Calculated properties

DFT-HSE06 gives Ti in an interstitial position (Ti_i) in 4H-CSi (4H polytype, charge 0, spin 1, about Cs symmetry, nucleus: C with 4 Si at 1.88 to 1.89 Å, 4.99 Å from the atom with the most spin, mean of 2 alike) (remark: the ground state is unsure) a smallest-magnitude principal value of the ¹³C hyperfine tensor of 6.83 MHz, an intermediate-magnitude principal value of the ¹³C hyperfine tensor of 6.89 MHz, a largest-magnitude principal value of the ¹³C hyperfine tensor of 7.85 MHz and a core-polarization contribution to the ¹³C isotropic hyperfine coupling constant of -0.09 MHz.